DFT results

Crystal & Space group & Case & Theory & Remark & Result \\
\hline
rubidium hexafluorouranate(IV) & Cmcm & - & r2SCAN+U & - & distance to the convex hull 8 meV/atom; crystallographic density D$_x$ 5.45 g/cm³ \\
zinc manganese oxide (ZnMn$_2$O$_6$) & P$\bar{3}$1m & - & r2SCAN+U & - & average on-site force constant of Zn 98 N/m; average on-site force constant of Mn 298 N/m; average on-site force constant of O 197 N/m \\
ZnCrF6 & R-3 & - & r2SCAN+U & - & one-dimensional rms displacement of Zn atoms at 0 K 0.044 Å; one-dimensional rms displacement of Cr atoms at 0 K 0.039 Å; one-dimensional rms displacement of F atoms at 0 K 0.064 Å \\
ordered PbZr$_{0.75}$Ti$_{0.25}$O$_3$ & P1 & - & r²SCAN & signs depend on the cell's orientation & r$_{22}$^el 1.14 pm/V; r$_{61}$^el 0.36 pm/V; r$_{33}$^el -0.57 pm/V; r$_{12}$^el 0.35 pm/V; r$_{11}$^el 0.18 pm/V; r$_{32}$^el 0.06 pm/V \\
BaMgO2 & P4/nmm & holes & HSE06 with spin–orbit coupling & - & Seebeck coefficient α for a doping density of 1e+18/cm³ at 600 K 830 μV K⁻¹; Seebeck coefficient α for a doping density of 1e+19/cm³ at 600 K 631 μV K⁻¹; Seebeck coefficient α for a doping density of 1e+20/cm³ at 600 K 433 μV K⁻¹; Seebeck coefficient α for a doping density of 1e+21/cm³ at 600 K 234 μV K⁻¹ \\
CaYbH$_2$Cl$_2$ & P4mm & 300 K & r²SCAN & - & 50% thermal conductivity accumulation frequency 55 1/cm; 90% thermal conductivity accumulation frequency 180 1/cm \\
BaSF & C2/m & mobile holes (h⁺) & r2SCAN with spin–orbit coupling & - & Seebeck coefficient α for a doping density of 1e+18/cm³ at 600 K 784 μV K⁻¹; Seebeck coefficient α for a doping density of 1e+19/cm³ at 600 K 586 μV K⁻¹; Seebeck coefficient α for a doping density of 1e+20/cm³ at 600 K 387 μV K⁻¹; Seebeck coefficient α for a doping density of 1e+21/cm³ at 600 K 185 μV K⁻¹ \\
AlF3 & Im-3 & at 300 K & r²SCAN & - & upper cut-off frequency enclosing 50% of the integrated spectral thermal conductivity κ(ω) for 100 nm grains 197 1/cm; upper cut-off frequency enclosing 90% of the integrated spectral thermal conductivity κ(ω) for 100 nm grains 450 1/cm \\
Sr2GdSbO6 & P21/c & - & r²SCAN & - & phonon contribution to the Helmholtz free energy (T = 50 K) 56 meV/atom; phonon contribution to the Helmholtz free energy (T = 100 K) 54 meV/atom; phonon contribution to the Helmholtz free energy (T = 200 K) 42 meV/atom; phonon contribution to the Helmholtz free energy (T = 298 K) 22 meV/atom; phonon contribution to the Helmholtz free energy (T = 600 K) -78 meV/atom; phonon contribution to the Helmholtz free energy (T = 1000 K) -268 meV/atom \\
Co$_3$O$_2$F$_4$ & P2$_1$/c & 600 K & r2SCAN+U & - & lattice contribution to the thermal conductivity parallel to a 3.1 W m⁻¹ K⁻¹; κ$_L$ along b 3.3 W m⁻¹ K⁻¹; κ$_{ph}$ ∥ c 4.6 W m⁻¹ K⁻¹ \\
Ga3SiCN3 & Pm & at 300 K & r²SCAN & - & lattice contribution to the thermal conductivity parallel to a 120 W m⁻¹ K⁻¹; κ$_L$ along b 150 W m⁻¹ K⁻¹; κ$_{ph}$ ∥ c 120 W m⁻¹ K⁻¹ \\
CaMgB14 & Imma & at 600 K & r²SCAN & - & median mean free path of heat-carrying phonons 35 nm; median group velocity of heat-carrying phonons 5.9 km s⁻¹; median τ of heat-carrying phonons 4.6 ps \\
RuSiP$_3$O$_{11}$ & R$\bar{3}$c & - & r2SCAN and HSE06 & - & electronic part of the relative permittivity (ε$_{el}$) 2.86; ionic part of the relative permittivity 2.51; RI 1.69; refractive index anisotropy (Δn) 0.000; normal-incidence reflectance below the band gap 0.066; electronic contribution to the polarizability 17.8 Å³ per formula unit \\
ordered Sr$_{0.5}$Ca$_{0.5}$MoO$_4$ & I$\bar{4}$m2 & - & r²SCAN & - & frequency of the most intense Raman mode 328 1/cm; percentage share of the strongest Raman line in the spectrum's area 22; scattering efficiency of the most intense Raman band 120 ×10⁻⁹ per cm per sr; spectrally integrated Raman efficiency (all bands) 560 ×10⁻⁹ per cm per sr; average electronic contribution to the dielectric constant 3.11 \\
intermetallic TaRh$_2$ & Pnma & 600 K & r²SCAN & - & cubic anharmonic force as a percentage of the harmonic force at classical thermal displacements 21; percentage contribution of four-phonon processes to the scattering of heat-carrying phonons 11; tunnelling contribution as a percentage of thermal conductivity 15 \\
bismuth gallium oxide (BiGaO$_3$) & Pmc2$_1$ & 300 K & r²SCAN & - & cubic anharmonic force as a percentage of the harmonic force at classical thermal displacements 14; percentage contribution of four-phonon processes to the scattering of heat-carrying phonons 20; tunnelling contribution as a percentage of thermal conductivity 15 \\
yavapaiite-type BaGe(PO$_4$)$_2$ & - & 600 K & r²SCAN & - & 50% thermal conductivity accumulation frequency 102 1/cm; 90% thermal conductivity accumulation frequency 430 1/cm \\
VSe (vanadium monoselenide) & P6$_3$/mmc & - & r2SCAN and HSE06 & - & frequency of the highest polar LO mode 274 1/cm \\
lanthanum bismuth sulfide (La$_3$BiS$_6$) & R$\bar{3}$ & 300 K & r2SCAN+rVV10 & - & κ$_{lat}$ 2.6 W m⁻¹ K⁻¹; isotopically pure κ$_{ph}$ 2.6 W m⁻¹ K⁻¹; κ$_L$ at 100 nm grain size 1.6 W m⁻¹ K⁻¹; phonon thermal diffusivity 2.0 mm²/s; C$_V$/V 1.33 MJ/(m³ K); anharmonic phonon line width in % of frequency (heat-capacity-weighted average) 2.1 \\
strontium bismuth oxide (Sr$_3$BiO$_6$) & R$\bar{3}$ & - & r²SCAN & - & average phonon frequency of the Sr atoms 134 1/cm; average phonon frequency of the Bi atoms 118 1/cm; average phonon frequency of the O atoms 332 1/cm \\
TlGe$_3$TaO$_9$ & P$\bar{6}$c2 & - & r²SCAN & - & electronic part of the relative permittivity (ε$_{el}$) 3.38; ionic part of the relative permittivity 9.75; RI 1.84; refractive index anisotropy (Δn) 0.021; normal-incidence reflectance below the band gap 0.087; electronic contribution to the polarizability 23.2 Å³ per formula unit \\
K$_2$CdP$_2$O$_7$ & C2/c & electron transport & r2SCAN with spin–orbit coupling & - & Seebeck coefficient α for a doping density of 1e+18/cm³ at room temperature -409 μV K⁻¹; Seebeck coefficient α for a doping density of 1e+19/cm³ at room temperature -218 μV K⁻¹; Seebeck coefficient α for a doping density of 1e+20/cm³ at room temperature -72 μV K⁻¹ \\
silver zinc indium telluride (AgZnInTe$_3$) & Cm & - & r2SCAN+rVV10 and r2SCAN & signs depend on the cell's orientation & piezoelectric modulus d$_{31}$ -0.6 pC/N; piezoelectric modulus d$_{32}$ 0.7 pC/N; piezoelectric modulus d$_{33}$ -0.6 pC/N; piezoelectric modulus d$_{35}$ -1.6 pC/N \\
ordered Mg$_{0.25}$Cd$_{0.5}$Zn$_{0.25}$Se & I$\bar{4}$ & - & r2SCAN+rVV10 & - & phonon contribution to the Helmholtz free energy (T = 50 K) 27 meV/atom; phonon contribution to the Helmholtz free energy (T = 100 K) 21 meV/atom; phonon contribution to the Helmholtz free energy (T = 200 K) -3 meV/atom; phonon contribution to the Helmholtz free energy (T = 298 K) -38 meV/atom; phonon contribution to the Helmholtz free energy (T = 600 K) -188 meV/atom; phonon contribution to the Helmholtz free energy (T = 1000 K) -446 meV/atom \\